First-principles data

| Crystal | System | Theory | Remark | La 3d XPS binding energy shift from the pristine host (initial-state approximation, one atom 3.0 Å away from the defect center) [eV] | Initial-state ΔE$_B$(La 3d), defective minus perfect crystal, for a single atom 3.1 Å from the defect centre (lower signed value of 2 site types there) [eV] | Initial-state La 3d core-level binding energy shift relative to the pristine crystal for an atom 3.1 Å from the defect center (higher value of 2 inequivalent site types at that distance) [eV] | La 3d XPS binding energy shift from the pristine host (initial-state approximation, one atom 3.2 Å away from the defect center) [eV] | La 3d XPS binding energy shift from the pristine host (initial-state approximation, one atom 4.0 Å away from the defect center) [eV] | La 3d XPS binding energy shift from the pristine host (initial-state approximation, one atom 4.2 Å away from the defect center) [eV] |
|---|---|---|---|---|---|---|---|---|---|
| hexagonal lanthanum oxide | (F$_{O}$–Zr$_{La}$) defect complex, net charge +2, on the oxygen lattice site with 6 O–La bonds of 2.73 Å | r2SCAN | such values missed their lab check, which had only other elements | 0.27 | 0.31 | 0.39 | 0.26 | 0.40 | 0.17 |